Simulation summary

* YZn2Ga2 (100) (#139), 12.1 Å film: r²SCAN+D3(BJ)-ATM work function Φ 4.15 eV
* La3RuSn (010) (#11), 7.2 Å film: HISS electronic density of states near the Fermi level (within about 0.2 eV) 0.550 states/eV per atom
* K2NaInBr4 (#10), Ni dopant on an In site (Ni(In)), 1 in 4: r2SCAN ΔE_sub 2.02 eV
* CrCo3, (0001) film, about 8 Å thick: LDA (remark: doubtful) work function Φ 5.44 eV
* TiNb2Cu (#99), neutral Ti antisite on the Nb site (Ti(Nb)) (next to 4 Cu, 8 Nb and 2 Ti), 32-atom cell: PBEsol electronic density of states near the Fermi level (within about 0.4 eV) 1.024 states/eV per atom
* Ga5PAs3Sb (11-20) (#160), 8.1 Å film: WC E_vac − E_VBM 4.88 eV
* Mn3Co, film with its surfaces parallel to the (0001) planes, about 8 Å thick, with Ir for the outermost Co: LDA work function Φ 5.49 eV
* Ga2SSe2 (#109), neutral missing S atom (V(S)), 30-atom cell: HLE17 (remark: doubtful) calculated maximum gap around the Fermi energy 0.616 eV
* SnSi4C5 (Cm), N substituting for C (site 2 of 5), 1 in 15: PET-MAD-S 1.6 (machine-learned potential) ΔE_sub -1.05 eV
* Mg2Ga2Al3 (100) (#12), 9.4 Å film: HSE06 work function Φ 4.07 eV
* MoSSe (#160): optB88-vdW directional harmonic mean hole mass ⟨1/m_h*⟩⁻¹ 0.916 mₑ
* MgInCl3 (#221), neutral missing Cl atom (V(Cl)), 40-atom cell, from the pure elements: r2SCAN E_f 4.55 eV
* Po (R-3m), (0001) surface, 12.6 Å film: PBEsol+SOC (remark: doubtful) electronic density of states near the Fermi level (within about 0.2 eV) 0.808 states/eV per atom
* RhPt3 (11-20) (#166), 6.9 Å film: vdW-DF-cx calculated bandgap 0.00 eV
* Zr3Ta2AlC2 (#156), neutral missing Zr atom (V(Zr)) (site 2 of 3), 32-atom cell: TM electronic density of states near the Fermi level (within about 0.4 eV) 0.714 states/eV per atom
* BSF (P21/m): r²SCAN+D3(BJ) lattice parameter a 4.937 Å, cell parameter along the b axis 3.068 Å, c 5.999 Å
* Ca2Pd3 (100) (#127), 10.5 Å film: PBEsol work function Φ 3.15 eV
* BiSb2Te3 (#164): HSE06+D3(BJ) calculated energy gap between occupied and unoccupied states 0.038 eV
* Mg4Y3Cu2 (C2/m): LDA (remark: doubtful) electronic density of states near the Fermi level (within about 0.2 eV) 0.698 states/eV per atom
* Ag4Cu2Ni3 (#8): PBEsol V/N 13.4 Å³ per atom
* SnGe2Te3 (P3m1), sheet, 2 layers: r²SCAN+rVV10 cleavage energy 0.92 J m⁻²
* CrF5 (C2/c), neutral F vacancy (site 3 of 3), 36-atom cell: HSE06 calculated energy gap between occupied and unoccupied states 1.823 eV, net spin magnetization integrated over the cell 7 Bohr magnetons, largest atomic spin magnetic moment 1.655 Bohr magnetons
* MgGa5O8 (#216): PBEsol electronic density of states near the Fermi level (within about 0.4 eV) 0.082 states/eV per atom
* In2STe2 (Imm2), (100) surface, 8.7 Å film: PBEsol electron affinity 4.21 eV